## O-vacancy defect in a sandwich of Mo(110), amorphous Al₂O₃ and Mo(110), interface 1, 1.1 Å from the electrode's outermost plane, site bonded to 1 Al and 3 Mo, 8.9×10¹³ /cm²
LAK results
remark: one site in one model; not checked against measurements
defect formation energy, EF set by the metal electrode, μ from the total energy of the O₂ molecule: 4.13 eV
scavenging energy for moving this site's O to an interstitial site inside the electrode (negative = favourable): 3.45 eV
energy to move O from this site to the nearer interface (negative if favorable): -0.26 eV

## F at O's lattice site in an m-HfO₂(001) stack between Ti₃AlC(001) electrodes, distance to the outermost electrode plane 8.6 Å, interface 1, in HfO₂ (monoclinic), coordination 3 Hf, sheet density 7.5×10¹³ cm⁻²
r²SCAN results
remark: one site in one model; far spins add noise; not checked against measurements
formation energy with the electron reservoir at the electrode Fermi level and F₂ and O₂ molecules as the atomic reservoirs: 1.04 eV

## carbon interstitial in an ruthenium(0001)/amorphous HfO₂/ruthenium(0001) stack, interface #1, 1.0 Å from the electrode's outermost atomic layer, 10.5×10¹³/cm²
PBEsol results
remark: one site in one model; not checked against measurements
formation energy at the electrode's Fermi level (against graphite): 0.01 eV

## O vacancy in an Ru(0001)/amorphous SiO₂/Ru(0001) stack with 1.1 more O per nm², interface 2, 1.8 Å from the electrode's outermost plane, site bonded to 2 Ru and 1 Si, 10.5×10¹³ /cm²
r²SCAN results
remark: one site in one model; not checked against measurements
defect formation energy, EF set by the metal electrode, μ from the total energy of the O₂ molecule: 4.31 eV
scavenging energy for moving this site's O to an interstitial site inside the electrode (negative = favourable): 5.25 eV
energy to move O from this site to the nearer interface (negative if favorable): 1.29 eV

## La substituting for Ta in a stack of amorphous Al₂O₃ sandwiched between TaN(001) electrodes, with 4.8 nm⁻² of excess O, interface 1, 0.8 Å from the electrode's outermost plane, site bonded to 5 N and 1 O, 8.0×10¹³ /cm²
PBEsol results
remark: one site in one model; includes a wider rearrangement of the stack; not checked against measurements
formation energy at the electrode's Fermi level (against double hcp La and bcc Ta): -1.32 eV

## interstitial O in a stack of monoclinic HfO2(010) between W(110) electrodes, 1.6 Å from the electrode's outer plane at interface 2, 9.4×10¹³ per cm²
LAK results
remark: one site in one model; not checked against measurements
defect formation energy, EF set by the metal electrode, μ from the total energy of the O₂ molecule: -4.29 eV

## interstitial H in a stack of orthorhombic Hf0.5Zr0.5O2 between TiN(111) electrodes, interface #2, 1.8 Å from the electrode's outermost atomic layer, 6.3×10¹³/cm²
HSE06 results
remark: one site in one model; run without spin; not checked against measurements
defect formation energy, EF set by the metal electrode, μ from the total energy of the H₂ molecule: -0.78 eV

## N_O in the TiN(001)/a-Al₂O₃/TiN(001) stack with 5.2 excess O per nm², interface 1, 1.9 Å from the electrode's outermost plane, site bonded to 2 Al and 1 Ti, 8.6×10¹³ /cm²
r²SCAN results
remark: one site in one model; not checked against measurements
formation energy with the electron reservoir at the electrode Fermi level and N₂ and O₂ molecules as the atomic reservoirs: 3.76 eV